Computed values

According to r2SCAN meta-GGA, the (001) surface of HgAu2SnTe3S (space group Cm) (remark: on the second side of (001), next to Au) has a r2SCAN H$_{2}$(g) dissociative chemisorption barrier of 0.984 eV, a DFT-r2SCAN energy of side-by-side H$_{2}$ dissociation products of 0.77 eV and an E$_{TS}$ for H$_{2}$ dissociation in r2SCAN of 0.98 eV. According to r2SCAN meta-GGA, a (010) slab of In$_{3}$AsTe$_{3}$ (space group Cm) (remark: on (010), next to In and Te) has a r2SCAN H$_{2}$(g) dissociative chemisorption barrier of 0.882 eV, a DFT-r2SCAN energy of side-by-side H$_{2}$ dissociation products of 0.74 eV and an E$_{TS}$ for H$_{2}$ dissociation in r2SCAN of 0.88 eV. At the r2SCAN meta-GGA level, a (001) slab of Mn$_{2}$TaB$_{4}$ (space group Immm) (remark: on (001), nearest to Mn) shows a r2SCAN H$_{2}$(g) dissociative chemisorption barrier of 0.3 eV, an E$_{TS}$ for H$_{2}$ dissociation in r2SCAN of 0.30 eV and a DFT-r2SCAN energy of side-by-side H$_{2}$ dissociation products of 0.13 eV. According to the study of a molecule's splitting in DFT (r2SCAN, on a path from the gas that only a learned potential relaxed), the (11-20) surface of Ca2IrO4 (space group P-62m) (remark: on the CaO side of (11−20)) has a r2SCAN H$_{2}$(g) dissociative chemisorption barrier of 0 eV. According to r2SCAN meta-GGA, a (20$\bar{1}$) slab of Mg$_{5}$Sc$_{7}$ (space group Cm) (remark: on the Mg side of (20−1), with the saddle 0.22 eV below the gas) has a r2SCAN H$_{2}$(g) dissociative chemisorption barrier of 0 eV. At the r2SCAN meta-GGA level, a (10$\bar{1}$0) slab of Sc$_{4}$SiN$_{3}$ (space group P6$_{3}$/mmc) (remark: on (10−10), with the saddle 0.01 eV below the gas) shows a r2SCAN H$_{2}$(g) dissociative chemisorption barrier of 0 eV. At the r2SCAN meta-GGA level, the (001) surface of eta-Mn3N2 (space group I4/mmm) (remark: on (001), next to Mn and N) shows a r2SCAN H$_{2}$(g) dissociative chemisorption barrier of 0.871 eV, a DFT-r2SCAN energy of side-by-side H$_{2}$ dissociation products of 0.72 eV and an E$_{TS}$ for H$_{2}$ dissociation in r2SCAN of 0.87 eV. At the r2SCAN meta-GGA level, a (110) slab of In$_{8}$As$_{7}$P (space group F$\bar{4}$3m) (remark: on the In4As3P side of (110), next to In and P) shows a r2SCAN H$_{2}$(g) dissociative chemisorption barrier of 0.986 eV, a DFT-r2SCAN energy of side-by-side H$_{2}$ dissociation products of 0.11 eV and an E$_{TS}$ for H$_{2}$ dissociation in r2SCAN of 0.99 eV.